HSE06 run on KSrSiTe3 [Cmcm] finished: computed E_gap = 2.75 eV
HSE06 run on Bi31GdO16Se32 [No. 99] finished: computed E_gap = 1.10 eV
r²SCANh run on Ag15Ge2P15N32 [P2] finished: computed E_gap = 2.70 eV
r²SCAN+U run on ZnMnO2 [R-3m] finished: computed E_gap = 1.02 eV
HSE06 run on Sn3HfBi4Ba4K4O24 [No. 107] finished: computed E_gap = 0.77 eV
HSE06 run on CaBa3H2S3 [No. 123] finished: computed E_gap = 3.18 eV
r2SCAN run on Ga5V5O20·H2O [P1] finished: computed E_gap = 3.73 eV
HSE06 run on FeY2LiO6 [No. 14] finished: computed E_gap = 2.83 eV
r2SCAN run on AuPtTi2BN [No. 164] finished: computed E_gap = 0.00 eV
HSEsol run on SnZnCu2TeSe3 [No. 8] finished: computed E_gap = 0.57 eV
HSE06 run on TaGdO4 [No. 15] finished: computed E_gap = 5.75 eV
HSE06 run on GaBeAgTe3 [No. 8] finished: computed E_gap = 0.76 eV
r2SCAN run on ordered Ba0.4375Sr0.5625O2 [No. 1] finished: computed E_gap = 3.57 eV
HSE06+D3 run on Na2Se [No. 194] finished: computed E_gap = 2.71 eV
HSE06+D3 run on CaInOHS2 [No. 166] finished: computed E_gap = 2.97 eV
r2SCAN run on Pt3Si7 [No. 229] finished: computed E_gap = 0.00 eV